Calculated properties

Within r²SCAN, an In atom (bonded to 5 O; to 6 O without the defect; 2.74 Å from the defect) at an O vacancy (charge +2; the missing O was bonded to 4 In; nearest metals In at 2.1 Å, In at 2.2 Å, In at 2.3 Å, In at 2.7 Å and In at 3.5 Å) in In₂O₃ (amorphous) (remark: not checked against measurements; a learned potential made the glass; the structure isn't a minimum in HSE06; includes a lasting rearrangement of the glass; without the cell's charged background, about 0.2 eV higher per unit of positive charge; with the core hole its sign may differ) is found to have an initial-state contribution to the In 1s binding energy shift from the average over In atoms in the defect-free film of -0.16 eV and a change in the atom's initial-state In 1s binding energy on introducing the defect of -0.13 eV.

the MoF₄ adsorbate on Mo(110) was studied in r2SCAN+rVV10//rev-vdW-DF2 (remark: the same calculation in rev-vdW-DF2 missed its lab check on binding energies), where its harmonic-oscillator adsorption free energy at 10 Pa, 200 °C equals -2.97 eV, its harmonic-oscillator adsorption free energy at 10 Pa, 300 °C equals -2.66 eV and its harmonic-oscillator adsorption free energy at 10 Pa, 400 °C equals -2.36 eV.

An O atom (neighbours Zn at 1.88 Å (which has 4 O), Zn at 2.02 Å (4 O), Zn at 2.02 Å (4 O), In at 2.30 Å (4 O); 2.54 Å from the defect) at an O vacancy holding two H (charge 0; as two H on metals; the missing O was bonded to 2 In, 1 Ga and 1 Zn; nearest metals In at 2.1 Å, Zn at 2.2 Å, Ga at 2.3 Å, In at 2.6 Å and Zn at 3.0 Å) in amorphous InGaZnO4 was studied in LAK ΔSCF on r2SCAN geometries (remark: not checked against measurements; a learned potential made the glass), where its O 1s BE shift vs. mean O BE of the defect-free film equals -0.79 eV.

Within HSE06 on r2SCAN+rVV10 geometries, Hf₀.₅Zr₀.₅O₂:(Y,Ta) in the polar Pca2₁ phase, on 12.5% and 12.5% of cation sites respectively (zero stress, single Hf₁₂Zr₁₂Y₄Ta₄O₆₄ SQS, lowest-energy unconstrained switching path found, 32 f.u. reversed) (remark: not checked against measurements) is found to have an energy barrier for polarization reversal of 23.0 meV per formula unit.